Within DFT (r2SCAN), a (110)-oriented surface of LiCd₂InTe₄ [I-42m] is found to have a surface energy of 0.30 J/m². Within DFT (r2SCAN), a (010)-oriented surface of Mn₃CuPo₄ [Pccm] (no spin) is found to have a surface energy of 0.05 J/m². A (123)-oriented surface of beryllium molybdate [I-4] was studied in DFT (r2SCAN), where its surface energy equals 0.44 J/m². A (011)-oriented surface of AgSbSe [P-1] was studied in r2SCAN+rVV10, where its surface energy equals 0.40 J/m². A (01-13)-oriented surface of LiSr₂HgSnBi [P3m1] was studied in DFT (r2SCAN), where its surface energy equals 0.69 J/m². Within DFT-PBEsol, the (112) surface of MgNi6Ga [P4/mmm] is found to have a surface energy of 1.87 J/m². Within r2SCAN+rVV10, a (113)-oriented surface of RbK₂I₂ [P4/nmm] is found to have a surface energy of 0.16 J/m². Within r2SCAN+U, a (001)-oriented surface of α-MnMoO4-type chromium(III) vanadate is found to have a surface energy of 0.89 J/m². A (201)-oriented surface of Mn₄ZnGa₃ [P4/mmm] was studied in DFT (r2SCAN), where its surface energy equals 1.18 J/m². Within DFT (r2SCAN), a (11-20)-oriented surface of Mn₃Ir₄Ge [P-6m2] is found to have a surface energy of 2.12 J/m². Within r2SCAN+rVV10, the (100) surface of TlCu2AsS4 [I-42m] (remark: may be polar) is found to have a surface energy of 0.21 J/m². A (100)-oriented surface of Fe₄AlGeO₈ [P2₁3] was studied in DFT (r2SCAN), where its surface energy equals 0.82 J/m². A (11-24)-oriented surface of HfZrO₂ [P-6] was studied in DFT (r2SCAN), where its surface energy equals 1.76 J/m². A (111)-oriented surface of Ru₂MnAl [Fm-3m] was studied in DFT (r2SCAN), where its surface energy equals 3.05 J/m². Within DFT (r2SCAN), a (11-1)-oriented surface of Cs₁₄(Te₃)(PO₄)₄ [P1] is found to have a surface energy of 0.19 J/m². A (102)-oriented surface of NbV₅Hg₂ [P-4m2] was studied in DFT (r2SCAN), where its surface energy equals 2.02 J/m². The (11-20) surface of AlSi2C2N [P63mc] was studied in DFT (r2SCAN), where its surface energy equals 2.75 J/m². A (11-22)-oriented surface of SrAs₂O₆ [P-31m] was studied in r2SCAN+rVV10, where its surface energy equals 0.95 J/m². Within r2SCAN+rVV10, the (110) surface of MnS2 [Pnnm] is found to have a surface energy of 0.44 J/m². Within DFT (r2SCAN), a (110)-oriented surface of cubic potassium silicofluoride [Fm-3m] is found to have a surface energy of 0.23 J/m². Within r2SCAN+rVV10, a (100)-oriented surface of indium(II) selenide [C2/m] is found to have a surface energy of 0.37 J/m². Within r2SCAN+U, a (100)-oriented surface of FeAlRh₂O₆ [Pmma] (remark: may be polar) is found to have a surface energy of 0.94 J/m². A (021)-oriented surface of Zr₃Co [Cmcm] (no spin) was studied in DFT-PBEsol, where its surface energy equals 1.96 J/m². Within DFT (r2SCAN), the (201) surface of HfFe4Si2 [Pnnm] is found to have a surface energy of 2.37 J/m². A (11-2)-oriented surface of Ba₂SiTe₄ [P2₁/m] was studied in DFT (r2SCAN), where its surface energy equals 0.29 J/m². The (01-12) surface of ScGaAl2O6 [R3] was studied in DFT (r2SCAN), where its surface energy equals 1.61 J/m². A (11-22)-oriented surface of Nb₄Mn₆BeZn [P-3m1] was studied in DFT (r2SCAN), where its surface energy equals 2.27 J/m². A (100)-oriented surface of orthorhombic dinickel silicide (no spin) was studied in DFT (r2SCAN), where its surface energy equals 1.96 J/m². Within DFT (r2SCAN), a (11-23)-oriented surface of Ta₂Mn₃Co [R-3m] is found to have a surface energy of 2.67 J/m². Within DFT (r2SCAN), a (201)-oriented surface of ZrFe₄Si₂ [Pnnm] is found to have a surface energy of 2.27 J/m². A (311)-oriented surface of Hf₃Mn₃C [Fd-3m] was studied in DFT (r2SCAN), where its surface energy equals 2.31 J/m². A (10-17)-oriented surface of PbSnTe₂ [R-3m] was studied in r2SCAN+rVV10, where its surface energy equals 0.38 J/m².